Simulation summary

Sr2TaNb4O9 [P4/mmm] by r²SCAN → modulus of elasticity in shear 110 GPa, Young modulus 280 GPa
Ta-V-W compound Ta₂₄VW₇ [Fmmm] by r²SCAN → modulus of elasticity in shear 78 GPa, Young modulus 208 GPa
EuAl₁₂O₁₉ (europium aluminum oxide) [P6₃mc] by r²SCAN → modulus of elasticity in shear 125 GPa, Young modulus 312 GPa
Zr2N2Se [P63/mmc] by r²SCAN → modulus of elasticity in shear 76 GPa, Young modulus 197 GPa
Cu2CrSe4 [P-42m] by r²SCAN+rVV10 → modulus of elasticity in shear 16 GPa, Young modulus 40 GPa
Na₂ThSe₃ (sodium thorium selenide) [C2/m] by r²SCAN+rVV10 → modulus of elasticity in shear 22 GPa, Young modulus 54 GPa
CaRh₃Si₂ (calcium rhodium silicide) [Imma] by r²SCAN → modulus of elasticity in shear 89 GPa, Young modulus 226 GPa
Li₂PtSb (lithium platinum antimonide) [F4̄3m] by r²SCAN+rVV10 → modulus of elasticity in shear 36 GPa, Young modulus 95 GPa
Rh-Cu-In compound Rh₆CuIn₅ [Cmmm] by r²SCAN → modulus of elasticity in shear 75 GPa, Young modulus 197 GPa
NaIr₂Si₂ (sodium iridium silicide) [I4/mmm] by r²SCAN → modulus of elasticity in shear 65 GPa, Young modulus 170 GPa
FeAlTiO₅ (iron aluminum titanium oxide) [C2/m] by r²SCAN+U → modulus of elasticity in shear 85 GPa, Young modulus 224 GPa
Mn₁₀Sn₃Ge₃ (manganese tin germanide) [P6̄2m] by r²SCAN → modulus of elasticity in shear 39 GPa, Young modulus 94 GPa
Ti-Mo-Os compound Ti₈Mo₂Os [C2/m] by r²SCAN → modulus of elasticity in shear 60 GPa, Young modulus 160 GPa
Bi₈In₄CrNb₃O₂₈ [P1] by r²SCAN → modulus of elasticity in shear 40 GPa, Young modulus 105 GPa
Ca2AgAu2 [Immm] by r²SCAN → modulus of elasticity in shear 22 GPa, Young modulus 60 GPa
LaAuIn [P-62m] by r²SCAN+rVV10 → modulus of elasticity in shear 37 GPa, Young modulus 97 GPa
KPt4Si4 [I422] by r²SCAN → modulus of elasticity in shear 59 GPa, Young modulus 156 GPa
Mo₁₁RuSi₂₄ (molybdenum ruthenium silicide) [P1] by r²SCAN → modulus of elasticity in shear 140 GPa, Young modulus 347 GPa
SrZrGeO₅ [C2/c] by r²SCAN+rVV10 → modulus of elasticity in shear 38 GPa, Young modulus 102 GPa
Li-Ir-Cu compound LiIrCu [C2/m] by r²SCAN → modulus of elasticity in shear 62 GPa, Young modulus 164 GPa
LaPdCuSi₂ (lanthanum palladium copper silicide) [I4̄m2] by r²SCAN → modulus of elasticity in shear 65 GPa, Young modulus 166 GPa
Pd₃Se₄ (palladium selenide) [C2/m] by r²SCAN+rVV10 → modulus of elasticity in shear 26 GPa, Young modulus 70 GPa
CaF2-type PtAl₂ by r²SCAN+rVV10 → modulus of elasticity in shear 45 GPa, Young modulus 123 GPa
Li₄ZrTiN₄ (lithium zirconium titanium nitride) [P3̄m1] by r²SCAN → modulus of elasticity in shear 122 GPa, Young modulus 284 GPa